calcium silver antimonide (CaAgSb) in P21/m by r2SCAN+rVV10 => mean Bader effective charge QB of Ca 1.40 e, mean Bader effective charge QB of Ag -0.25 e, mean Bader effective charge QB of Sb -1.15 e
intermetallic Ba2AuZn6Al in C2/m by r2SCAN => DOS at the Fermi level 0.41 per eV per atom
C20H13ClO2S in P-1 by r2SCAN with spin–orbit coupling => hole-band spin splitting 0.00 meV, VB spin-splitting coefficient α 0.00 eV Å, conduction band spin-splitting energy 0.00 meV, spin-splitting coefficient α for conduction electrons 0.00 eV Å
titanium nickel palladium arsenide (Ti3NiPd3As4) in Pm by r2SCAN => principal component of the electric field gradient at the nickel site 3.29 ×10²¹ V/m², Ni quadrupolar asymmetry parameter ηQ 0.10, absolute value of the nuclear quadrupole coupling constant of nickel 12.9 MHz, highest Ni NQR frequency 6.45 MHz
intermetallic Ta6Nb5Ir in Immm by r2SCAN (remark: metallic, and in good metals electrons carry most of the heat) => B/G 3.43, longitudinal elastic wave velocity (vl) 4.56 km/s, speed of sound (transverse waves) 2.09 km/s, Debye-averaged speed of sound 2.35 km/s, Debye temperature 270 K, minimum lattice thermal conductivity 0.72 W/mK
lithium barium yttrium oxide (LiBaYO3) in Cmcm by r2SCAN => hole effective mass along a 1.9 mₑ, b-axis hole effective mass 2.4 mₑ, mh* (∥ c) 3.7 mₑ
intermetallic Mg3Rh5 in Cmmm by r2SCAN => net magnetic moment μ 0.00 μB/atom
KCeON in R3m by r2SCAN => principal component of the electric field gradient at the oxygen site 0.71 ×10²¹ V/m², O quadrupolar asymmetry parameter ηQ 0.00, absolute value of the nuclear quadrupole coupling constant of oxygen 0.441 MHz, highest O NQR frequency 0.132 MHz, principal component of the electric field gradient at the nitrogen site 1.56 ×10²¹ V/m², N quadrupolar asymmetry parameter ηQ 0.00
NbWMo2 in F-43m by r2SCAN => theoretical band-gap energy (incl. SOC) 0.00 eV
CsRb2VSe4 in I-42m by r2SCAN+rVV10 => basal-plane hole effective mass 1.5 mₑ, mh* (∥ c) 1.5 mₑ
Ge (germanium) in Pbcm by r2SCAN => mean Bader basin volume V_Bader of Ge 23.5 Å³
intermetallic CrNi2Pt in P4/mmm by r2SCAN => volume 12.4 Å³/atom
LaPd2Au3 in P6/mmm by r2SCAN => volume 19.9 Å³/atom
intermetallic Ba4MgAu3 in Pmm2 by r2SCAN => nearest-neighbour Mg–Au distance 2.82 angstrom, distance between nearest gold atoms 3.11 angstrom, nearest-neighbour Ba–Au distance 3.43 angstrom
terbium manganese indium bromide (TbMnInBr6) in P-31c by r2SCAN+U+rVV10 => total magnetic moment without the 4f contribution 0.00 μB per formula unit
intermetallic Zr2Ni2Rh in P4/mbm by r2SCAN => mean Bader effective charge QB of Zr 1.60 e, mean Bader effective charge QB of Ni -1.05 e, mean Bader effective charge QB of Rh -1.10 e